DFT results

| Crystal | Space group | Case | Theory | Remark | Result |
|---|---|---|---|---|---|
| H:Si(001)-2×1 | - | band of the bend of GeH bonded to Ge and two Si (4 modes per cell) at the reacting site before the step BH3(g) + H* → BH2* + H2(g) (at a surface Ge atom next to Ge), cell area 2.4 nm² | rev-vdW-DF2 | - | harmonic wavenumber (intensity-weighted mean) 543 cm-1 |
| As in place of one Mo atom 1.7 Å below the Si-terminated hexagonal MoSi2(10-11) surface | - | As relaxes off the site | rev-vdW-DF2 | this method missed its lab check on pure metals; metastable, as the impurity lies lower away from the site | substitution energy (As taken from gaseous AsH3 minus 3/2 H2, Mo returned to solid Mo) 0.94 eV; segregation energy (from the like site 4.6 Å deep, negative if this site is favored) -2.89 eV |
| amorphous InGaZnO4 of low density (5.24 g/cm³) | - | O atom (neighbours Ga at 1.77 Å (which has 4 O), Zn at 1.96 Å (4 O), Zn at 1.99 Å (4 O); 3.01 Å from the defect) at an O vacancy holding one H (charge -1; as H on metal; the missing O was bonded to 2 Ga and 1 Zn; nearest metals Ga at 1.8 Å, Zn at 2.0 Å, Ga at 2.8 Å, Zn at 3.1 Å and Zn at 3.6 Å) | r2SCAN ΔSCF | not checked against measurements; a learned potential made the glass; it may ionize in a larger cell; metals trap two of the electrons, and in HSE06 such forms are almost never as stable as charge +1; without the cell's charged background, about 0.2 eV higher per unit of positive charge | core-level O 1s binding-energy shift (relative to its element's mean in the defect-free film) -0.04 eV |
| C | Fd-3m | Cl on C's site, charge -2, spin 1/2, about Cs symmetry, nucleus: C with 3 C at 1.48 to 1.49 Å and 1 Cl at 2.06 Å, with the most spin | PBEsol on HSE06 geometries | - | isotropic ¹³C hyperfine coupling a 121 MHz; axial ¹³C hyperfine coupling b (A∥ = a + 2b) 50.3 MHz; net spin on the atom (in its Voronoi cell) 0.419 electrons |